Simulation summary

At the DFT (r2SCAN) level, orthorhombic Ba2Mg2B2TeO10 [Cmce, No. 64] shows a field gradient Vzz (Te) of 25.7 ×10²¹ V/m² and a field gradient's asymmetry (Te) of 0.04.